| Compound | Functional | Remark | Result |
|---|---|---|---|
| chalcopyrite CaGeN2 (001) covered by cubic MgSe (100) | r2SCAN+rVV10 with HSE06 band edges | - | valence-band offset (film minus the substrate) 0.11 eV; conduction-band offset (film minus the substrate) -1.36 eV |
| tetragonal SnF4 (001) covered by cubic NaF (100) | r2SCAN+rVV10 with HSE06 band edges | - | valence-band offset (film minus the substrate) 3.99 eV; conduction-band offset (film minus the substrate) 7.29 eV |
| orthorhombic ZrGeTe4 (010) covered by rhombohedral RbSmS2 (0001) | r2SCAN+rVV10 with HSE06 band edges | 4f levels left out | valence-band offset (film minus the substrate) 0.33 eV; conduction-band offset (film minus the substrate) 2.79 eV |
| tetragonal CdGeAs2 (110) covered by tetragonal CdSiAs2 (110), fit 3 | r2SCAN+rVV10 with dielectric-dependent hybrid r2SCAN band edges | this method missed its lab check | valence-band offset (film minus the substrate) -0.29 eV; conduction-band offset (film minus the substrate) 0.80 eV |
| tetragonal Sr4As2O (110) covered by tetragonal AgInS2 (101) | r2SCAN+rVV10 with HSE06 band edges | - | valence-band offset (film minus the substrate) -1.01 eV; conduction-band offset (film minus the substrate) -1.30 eV |
| SiO2 (001) [P41212] covered by cubic Bi4Si3O12 (100) | r2SCAN+rVV10 with HSE06 band edges | - | valence-band offset (film minus the substrate) 1.96 eV |
| F-43m GaAs(110) on F-43m AlP(110) | r2SCAN+rVV10 with dielectric-dependent hybrid r2SCAN band edges | - | valence-band offset (film minus the substrate) 1.22 eV |
| tetragonal InGaP2 (112) [zincblende (110)] covered by tetragonal Ga2AsP (112) [zincblende (110)], fit 2 | r2SCAN+rVV10 | not checked against measurements | valence-band offset (film minus the substrate) 0.15 eV; conduction-band offset (film minus the substrate) 0.16 eV |
| chalcopyrite MgGeAs2 (110) covered by cubic Si (111) | r2SCAN+rVV10 with HSE06 band edges | - | valence-band offset (film minus the substrate) 0.41 eV; conduction-band offset (film minus the substrate) 0.01 eV |
| trigonal La2O2Se (0001) covered by tetragonal AgYTe2 (101) | r2SCAN+rVV10 with HSE06 band edges | - | valence-band offset (film minus the substrate) 0.43 eV; conduction-band offset (film minus the substrate) -1.39 eV |
| γ-Ca2GeO4 (101) covered by monoclinic TaON (11-1) | r2SCAN+rVV10 with HSE06 band edges | - | valence-band offset (film minus the substrate) 1.68 eV; conduction-band offset (film minus the substrate) -0.69 eV |
| chalcopyrite CuAlTe2 (110) covered by cubic GaSb (110) | r2SCAN+rVV10 with dielectric-dependent hybrid r2SCAN band edges | - | valence-band offset (film minus the substrate) 0.71 eV |
| P-4m2 AlInP2(100) [zincblende (110)] on Fd-3m Si(110), fit 3 | r2SCAN+rVV10 with HSE06 band edges | not checked against measurements | valence-band offset (film minus the substrate) -0.57 eV; conduction-band offset (film minus the substrate) 0.50 eV |
| F-43m AlAs(111)A on F-43m AlP(111)B, fit 3 | r2SCAN+rVV10 with HSE06 band edges | not checked against measurements | valence-band offset (film minus the substrate) 0.68 eV; conduction-band offset (film minus the substrate) 0.40 eV |
| hexagonal CaP (10-10) covered by trigonal Te (10-10) | r2SCAN+rVV10 with HSE06 band edges | - | valence-band offset (film minus the substrate) -0.01 eV; conduction-band offset (film minus the substrate) -0.62 eV |
| cubic Ge (110) covered by orthorhombic ScAlN2 (110) [wurtzite (10-10)] | r2SCAN+rVV10 with HSE06 band edges | - | valence-band offset (film minus the substrate) -2.53 eV; conduction-band offset (film minus the substrate) 1.01 eV |